Simulation summary

Compound	Symmetry	Case	Method	Remark	Result
monoclinic HfO2	P21/c	Ba on Hf's site next to Nb on Hf's site, charge 0, spin 1/2, about C1 symmetry, nucleus: Hf with 7 O at 2.00 to 2.77 Å, 2.77 Å from the atom with the most spin	DFT-HSE06	this charge is never the stable one; the isotropic part lacks core polarization	isotropic ¹⁷⁷Hf hyperfine coupling a -14.9 MHz; axial ¹⁷⁷Hf hyperfine coupling b (A∥ = a + 2b) 0.33 MHz
Co	P63/mmc	free-standing 2.98 nm thick (10-10) film, 28 atomic layers, both faces Co-terminated and cut 0.71 Å above the next layer, 300 K, current along [1-210]	DFT-PBEsol	not checked against measurements; a lower magnetic state may have been missed	ballistic conductance per width (Fermi level shifted by -0.2 eV) 41.3 G₀/nm; ballistic conductance per width (Fermi level shifted by -0.1 eV) 42.1 G₀/nm; ballistic conductance per width (Fermi level shifted by +0.1 eV) 43.5 G₀/nm; ballistic conductance per width (Fermi level shifted by +0.2 eV) 45.0 G₀/nm
bilayer of GaSe-type Ga2SSe (Se-Ga-Ga-S from the bottom) on GaSe midway between AbbA BccB and AbbA CaaC stacking	-	stacking sequence read from the bottom up, capital letters denote anions, lattice-matched by strain	r2SCAN+rVV10	not checked against measurements	energy relative to AbbA BccB stacking 12.74 meV per unit cell; interlayer spacing between the facing atomic planes 3.435 Å; electrostatic potential step (vacuum above minus below) -221.1 mV
amorphous In-Ga oxide (In:Ga = 3:1)	-	O atom (neighbours In at 2.12 Å (which has 5 O), In at 2.21 Å (5 O), In at 2.21 Å (6 O), In at 2.23 Å (6 O); 2.67 Å from the defect) at an O vacancy (charge 0; the missing O was bonded to 4 In; nearest metals In at 1.8 Å, In at 2.0 Å, In at 2.4 Å, In at 2.6 Å and In at 3.3 Å)	LAK ΔSCF on r2SCAN geometries	not checked against measurements; a learned potential made the glass; it may ionize in a larger cell	core-level O 1s binding-energy shift (relative to its element's mean in the defect-free film) -0.06 eV
single O atom inserted into amorphous Hf<sub>41</sub>Si<sub>11</sub>N<sub>48</sub>	-	mean value for the set of cells	r2SCAN on a learned potential's geometries	an unconverged hop may be higher; a learned potential made the glass	mean hop length along the easiest endless path 1.6 Å
hydroxylated wurtzite ZnO(10-10) with 3.0 on-top OH, 3.0 μ-OH and 3.0 H<sub>2</sub>O per square nanometre	-	adsorbed product of the step O-H* + Ti(OiPr)4 → O-Ti(OiPr)3* + iPrOH, θ = 0.75 nm⁻²	r2SCAN on r2SCAN+rVV10 geometries	the product may have lower forms	shift of the vacuum level by the adsorbate (relative to the adsorbate-free surface) -0.10 eV
hexagonal La<sub>2</sub>O<sub>3</sub>	-	Si-F pair (Si<sub>La</sub>–F<sub>O</sub>), charge +1, spin 1/2, on the O site with 6 La at a mean 2.73 Å, about C1 symmetry, nucleus: Si with 4 O at 1.65 to 1.68 Å, part of the defect, 3.97 Å from the atom with the most spin	r2SCAN on HSE06 geometries	this charge is never the stable one; the cell is far too small for this state	net spin on the atom (in its Voronoi cell) 0.003 electrons
aqueous cleavage of the Si-H bond of SiH-H on an edge of a ten-atom cage cut from silicon and capped with H, as on a (100) face (a cluster model of silicon) by F⁻ with NH4⁺	-	3 extra explicit H2O, [preassociated etchant] = 1 M, direct route, no adduct	ωB97M-V/SMD//B3LYP-D4	this method missed its lab check	Gibbs energy of the reactant complex relative to the separated reactants (25 °C) 27.8 kJ/mol; Gibbs energy of the transition state relative to the separated reactants (Si-F forms, Si-H breaks and H transfer, 25 °C) 96.0 kJ/mol; Gibbs energy of the product complex relative to the separated reactants (25 °C) -17.5 kJ/mol
dissociation of adsorbed Rh(CH<sub>2</sub>CHCH<sub>2</sub>)<sub>3</sub> to adsorbed Rh(CH<sub>2</sub>CHCH<sub>2</sub>)<sub>2</sub> and CH<sub>2</sub>CHCH<sub>2</sub> on the Rh(211) surface with CO preadsorbed at a coverage of 7.3 nm⁻²	-	simulation cell of 1.78 nm² in the surface plane	optB88-vdW//rev-vdW-DF2	the same calculation in rev-vdW-DF2 missed its lab check on clean surfaces' barriers; an adsorbed state may be short-lived	activation barrier from the adsorbed reactant 0.02 eV
unpassivated Si(111)-2×2 surface with silicon adatoms	-	neutral N atom on Si's site, 1.54 nm² slab cell	r2SCAN+rVV10	this method missed its lab check; includes a rearrangement of the surface	segregation energy from the sixth atomic layer to an adatom's place (negative if favourable) -0.52 eV; segregation energy from the sixth atomic layer to the top atomic layer (a site that bears an adatom) (negative if favourable) -1.19 eV; segregation energy from the sixth atomic layer to the top atomic layer (a threefold site) (negative if favourable) -2.12 eV; segregation energy from the sixth atomic layer to the second atomic layer (negative if favourable) -1.32 eV; segregation energy from the sixth atomic layer to the third atomic layer (negative if favourable) -0.93 eV
dissociation of adsorbed Mo(CH<sub>3</sub>C(O)CHC(CH<sub>2</sub>)O)(acac) into Mo(acac)* and CH<sub>3</sub>C(O)CHC(CH<sub>2</sub>)O* on Mo(111)	-	acac: acetylacetonate	harmonic transition-state theory on rev-vdW-DF2	this method missed its lab check on barriers; close to its periodic image, so may depend on the cell's size; the barrier may be far too high, as the path may not begin at the reactant's lowest pose	log10 of the forward rate constant in s⁻¹ (200 °C) 6.1; log10 of the forward rate constant in s⁻¹ (300 °C) 7.4; log10 of the forward rate constant in s⁻¹ (400 °C) 8.2; log10 of the backward rate constant in s⁻¹ (300 °C, per site at unit coverages) 5.1
reaction AlI3* → AlI2* + I* on Al-terminated θ-CuAl2(001) precovered with 2.2 acac per nm²	-	1.83 nm² cell, acac: acetylacetonate	rev-vdW-DF2	this method missed its lab check on clean surfaces' barriers; the layer has a lower arrangement that the search missed; the surface itself rearranges; the layer rearranges into a higher form than its reference, and a lower one may exist; the clean surface's cell may differ in width; the clean surface's value is doubtful	energy of the transition state less that on the clean surface, both relative to the gas 0.90 eV